We ran r2SCAN+rVV10 on t-HfO₂:Y (P42/nmc) with 12.5% Y on the cation sublattice and 3.12% charge-compensating V_O on the O sublattice (polar-phase (001) in-plane lattice, ε∥ = 0%, this phase in its lowest-energy epitaxial orientation, single quasirandom Hf₂₈Y₄O₆₂ supercell) (remark: the tetragonal cell is distorted, and is tetragonal only on average) and found that its mean Bader charge of Y is 2.26 e, its mean Bader charge of Hf is 2.73 e and its mean Bader charge of O is -1.38 e.
We ran r2SCAN+rVV10 on polar orthorhombic (Pca21) ZrO2 with Y on 6.25% of the cation sites, Si on 3.12% of the cation sites and compensating vacancies on 1.56% of the O sites (stress-free, one quasi-random Zr29Y2SiO63 cell) and found that its mean Bader charge of Y is 2.25 e, its mean Bader charge of Zr is 2.69 e, its mean Bader charge of Si is 3.30 e and its mean Bader charge of O is -1.36 e.
We ran r2SCAN+rVV10 on yttrium-doped Hf₀.₅Zr₀.₅O₂, antipolar orthorhombic phase (Pbca), 6.25% of cation sites doped, 1.56% of oxygen sites vacant as compensation (polar-phase (001) in-plane lattice, ε∥ = +3%, this phase in its lowest-energy epitaxial orientation, single quasirandom Hf₁₅Zr₁₅Y₂O₆₃ supercell) and found that its mean Bader charge of Y is 2.24 e, its mean Bader charge of Hf is 2.73 e, its mean Bader charge of Zr is 2.68 e and its mean Bader charge of O is -1.36 e.
When cation–anion co-doped tetragonal HfO₂ (P42/nmc) with Y on 3.12% of cation sites and F on 1.56% of anion sites (no applied stress, one SQS realization with cell contents Hf₃₁YO₆₃F) is calculated with r2SCAN+rVV10, the mean Bader charge of Y is 2.27 e, the mean Bader charge of Hf is 2.74 e, the mean Bader charge of O is -1.37 e and the mean Bader charge of F is -0.82 e.
When polar orthorhombic (Pca21) ZrO2 with Y on 6.25% of the cation sites and compensating vacancies on 1.56% of the O sites (clamped to the polar phase's (111) plane at +1% biaxial strain, in its own lowest orientation, one quasi-random Zr30Y2O63 cell) is calculated with r2SCAN+rVV10, the mean Bader charge of Y is 2.24 e, the mean Bader charge of Zr is 2.69 e and the mean Bader charge of O is -1.35 e.
We ran r2SCAN+rVV10 on Y-substituted polar orthorhombic HfO₂ with Y on 6.25% of cation sites and 1.56% of the O sites vacant to compensate it ((001) thin film under +1% biaxial strain, one quasirandom Hf₃₀Y₂O₆₃ supercell) and found that its mean Bader charge of Y is 2.24 e, its mean Bader charge of Hf is 2.73 e and its mean Bader charge of O is -1.37 e.
When Y-doped m-ZrO₂ (P21/c, 12.5% cation substitution, charge-compensating vacancies at 3.12% of O sites, dopants sequentially filling neighboring cation planes normal to the polar-phase b axis) (relaxed lattice, Zr₂₈Y₄O₆₂ simulation cell) is calculated with r2SCAN+rVV10, the mean Bader charge of Y is 2.22 e, the mean Bader charge of Zr is 2.68 e and the mean Bader charge of O is -1.35 e.
When tetragonal (P42/nmc) ZrO2 with Y on 6.25% of the cation sites and Ta on 6.25% of the cation sites (clamped to the polar phase's (001) plane at 0% biaxial strain, in its own lowest orientation, one quasi-random Zr28Y2Ta2O64 cell) is calculated with r2SCAN+rVV10, the mean Bader charge of Y is 2.27 e, the mean Bader charge of Zr is 2.69 e, the mean Bader charge of Ta is 3.01 e and the mean Bader charge of O is -1.34 e.